DFT results

At the transition-state theory on rev-vdW-DF2//r2SCAN+rVV10 level, MoO2Cl2 adsorbed on a full inhibitor layer of trimethoxy(propyl)silane (bound by Si(nPr)(OMe)3 + H* → SiC5H13O2* + CH4O; 2.8 per nm²), less one molecule per cell, on amorphous SiO₂ with 4.1×10¹⁴ OH/cm² (1.45 nm² cell, gas at 10 Pa) (remark: not checked against measurements; one patch of a glass that a learned potential made; the slab has a lower form; with estimated vibrations) shows a log10(θ) at adsorption-desorption equilibrium for the intact molecule, 400 °C, reactions ignored of -8.5. According to transition-state theory on r2SCAN+rVV10, dicarbonyl(cyclopentadienyl)(ethyl)ruthenium adsorbed on a full inhibitor layer of acetylacetone (enol) (bound by Hacac + NH2* → C5H7O2* + NH3; 3.4 per nm²) on amorphous Si3N4 with 4.3 NH2 and 4.3 NH per nm² (1.16 nm² cell, gas at 10 Pa) (remark: not checked against measurements; one patch of a glass that a learned potential made; the slab has a lower form; with estimated vibrations) has a log10(θ) at adsorption-desorption equilibrium for the intact molecule, 250 °C, reactions ignored of -8.4.